amorphous SiO2 with 4.1 OH per nm², band of the symmetric N-C stretch of CH3 bonded to N (mixed with the rock of CH3 bonded to N; one mode per cell) at the reacting site before the step O-H* + O-SiMe2(NMe2)* → (O)2SiMe2* + HNMe2 (earlier: SiMe2(NMe2)2 binds at O-H and loses NMe2 as HNMe2), 1.5 nm² cell
functional: r2SCAN+rVV10
remark: such values missed their lab check in r2SCAN+rVV10; one small patch, and a learned potential made the glass
ν̃_harm: 965 cm^-1

clean Si(111)-2×2 with adatoms, gain peak (mostly the Si-H stretch of SiH bonded to four Si) in the infrared difference spectrum (after less before, reacting groups only, field normal to the surface, 20 cm-1 line width) of the step SnH4(g) → SnH3* + H* (at an adatom and the nearest rest atom (bare Si and bare Si)), in-plane cell area of 1.5 nm²
functional: r2SCAN+rVV10
remark: the product may have lower forms
ν̃_harm: 2119 cm^-1